Simulation summary

orthorhombic CdP2, Sn-for-P substitution (Sn(P)) (site 2 of 2), sublattice concentration 1/16 by SevenNet-0+D3(BJ) (machine-learned potential) -> substitution energy 0.8 eV